Computed values

Formula & Space group & Functional & Computed smallest direct gap [eV] \\
\hline
InScAlN$_{3}$ & P2/m, #10 & HISS & 3.662 \\